Simulation summary

At the DFT (r2SCAN) level, A15 trimolybdenum silicide (Pm$\bar{3}$n, no. 223) (remark: doubtful) shows an electronic density of states near the Fermi level (within about 0.2 eV) of 0.462 states/eV per atom.

According to optB88-vdW, the Rh-Ir-Ag-Cu compound RhIrAgCu (P3m1, no. 156) has an electronic density of states near the Fermi level (within about 0.2 eV) of 0.981 states/eV per atom and an average v$_F$ of 3.657 10⁵ m/s.

According to PW91, AlB2-type yttrium diboride (P6/mmm, no. 191) (under uniaxial strain of -1% in the [11$\bar{2}$0] direction) has an electronic density of states near the Fermi level (within about 0.2 eV) of 0.325 states/eV per atom and an average v$_F$ of 6.005 10⁵ m/s.

According to DFT-PBEsol, the Ca-Pt compound CaPt$_5$ (P6/mmm, no. 191) has an electronic density of states near the Fermi level (within about 0.2 eV) of 0.573 states/eV per atom, a ħω_p (directional average) of 5.042 eV, an in-plane Drude plasma frequency of 4.683 eV, an ω$_p$ ∥ c of 5.692 eV, a directionally averaged resistivity–mean free path product of 11.68 10⁻¹⁶ Ω m² and a resistivity–mean free path product in the basal plane of 14.18 10⁻¹⁶ Ω m².